{"compound": "Rh(111) (clean surface)", "system": "surface Rh atom (bonded to 9 Rh, and to Cl of the adsorbate; level with the adsorbate-free surface's top heavy atom; one of 4 alike) beside the adsorbed product of the step TaCl5 → TaCl4* + Cl*, surface coverage 1.01 nm⁻²", "method": "RPBE ΔSCF on r2SCAN+rVV10 geometries", "remark": "its lab check passed, but had no case like this; the product may have lower forms", "Rh 3d5/2 binding energy (referenced to the Fermi level, calibrated to one measured line) [eV]": 306.88, "ΔEB(Rh 3d5/2) relative to the substrate line [eV]": -0.34}